DFT results

1. Pt(PF$_3$)$_4$/SiH$_3$N(CH$_3$)$_2$ thermal ALD process for PtSi on Si-terminated PtSi(011) (b < a < c), doses: 10 Pa for 2 s then 100 Pa for 10 s, with 5 s purges: a mean-field microkinetic model on r2SCAN+rVV10//rev-vdW-DF2 (worse than guessing on published processes) (remark: this model missed its lab check; growth from the precursor alone may be false; saturation is unsure, as dense layers rebuild the surface; no growth of PtSi; that may be false, as this functional puts deposition too far uphill) net number of Pt atoms deposited per unit area per cycle at 200 °C 0.00 atoms/nm², net number of Si atoms deposited per unit area per cycle at 200 °C 0.00 atoms/nm²